- a free-standing (110) film of 8 cation layers cut from polar orthorhombic (Pca21) HfO2, polar axis c, with 4 H2O taken up on each face per 36 Å² cell: PBEsol on r2SCAN+rVV10 geometries (remark: the same calculation in r2SCAN+rVV10 missed its lab check) surface energy γ (mean of both faces, relative to the crystal and free H2O at 0 K) -0.7 J/m², ΔE_ads per H2O vs. the bare slab (exothermic if negative) -1.378 eV
- unsupported (011) nanosheet comprising 8 cationic layers of orthorhombic Pca21-ZrO2, polar c axis, OH⁻ groups added to the positive face and H⁺ ions to the negative face, 1 of each per 38 Å² surface cell: r2SCAN+rVV10 (remark: not checked against measurements) surface energy γ (mean of both faces, relative to the crystal and free H2O at 0 K) 1.3 J/m², relative energy ΔE taking the bulk m-phase (P21/c) and isolated H2O at 0 K as zero 430.0 meV per cation, ΔE_bulk of the parent phase relative to the m-phase (P21/c) 34.8 meV per cation